DFT results

- Pm-3m CsHgF3 (100)/Fd-3m Ge (100): r2SCAN+rVV10 work of separation 1.83 J/m², shortest distance across 1.77 Å, interface dipole -0.129 eV
- P63/mmc La(0001) on P63/mmc WSe2(0001): r2SCAN+rVV10 (remark: this method failed a lab check: work of separation) work of separation 1.04 J/m²
- P6/mmm TaB2 (0001)/P6_3/mmc WS2 (0001): r2SCAN+rVV10 (remark: this method failed a lab check: work of separation) work of separation 2.19 J/m²
- Fm-3m KI (110)/I-42d CuGaTe2 (110): r2SCAN+rVV10 work of separation 0.240 J/m², shortest distance across 2.76 Å, interface dipole -0.994 eV
- Fm-3m Cs2PtCl6 (111)/Fm-3m SrF2 (111): r2SCAN+rVV10 work of separation 0.273 J/m², shortest distance across 2.78 Å, interface dipole -0.369 eV
- P-3m1 PtS2 (0001)/P6_3/mmc MoTe2 (0001), lattice match 2: r2SCAN+rVV10 work of separation 0.299 J/m², shortest distance across 3.55 Å, interface dipole 0.284 eV
- P6_3/mmc Cd (0001)/Fm-3m Al (111): r2SCAN+rVV10 work of separation 1.02 J/m², shortest distance across 2.91 Å, contact potential -0.242 eV
- P4_2/mnm TiO2 (100)/Imm2 SrSi6N8 (100): r2SCAN+rVV10 work of separation 3.30 J/m², shortest distance across 1.65 Å, interface dipole -0.791 eV
- P4_12_12 SiO2 (101)/Fm-3m HfO2 (111), lattice match 2: r2SCAN+rVV10 work of separation 2.36 J/m², shortest distance across 1.60 Å, interface dipole 0.552 eV
- P6_3/mcm Hf5Al3N (0001)/Fddd RuGa2 (001): r2SCAN+rVV10 (remark: this method failed a lab check: work of separation) work of separation 3.48 J/m²
- P6_3mc AlN (11-20)/Pnma BeAl2O4 (101): r2SCAN+rVV10 work of separation 1.73 J/m², shortest distance across 1.61 Å, interface dipole 0.969 eV
- Pm-3m FeNi3 (100)/Fm-3m TiC (100): r2SCAN+rVV10 work of separation 3.45 J/m², shortest distance across 1.99 Å, contact potential 0.305 eV
- P-3m1 SrMg2Bi2 (0001)/R-3m Bi2Se3 (0001): r2SCAN+rVV10 work of separation 0.455 J/m², shortest distance across 2.81 Å, interface dipole -0.710 eV
- Pm-3m NbIr3 (100)/P4/mmm FePd (100), lattice match 4: r2SCAN+rVV10 work of separation 4.28 J/m², shortest distance across 2.35 Å, contact potential 1.12 eV
- Im-3m Nb (100)/R-3m Ba3Nb2O8 (01-12): r2SCAN+rVV10 (remark: this method failed a lab check: work of separation) work of separation 1.47 J/m²
- F-43m GaSb (100)/P4/nmm SnO (001): r2SCAN+rVV10 work of separation 0.253 J/m², shortest distance across 2.96 Å, interface dipole 0.447 eV